Simulation summary

## Co3Pt (space group Pmm2, No. 25)
r2SCAN results
ρ: 12.78 g/cm^3
signed distance to the hull of all other phases (positive above): 71 meV atom⁻¹
E_coh: 5.01 eV/atom
N(E_F): 0.67 per eV per atom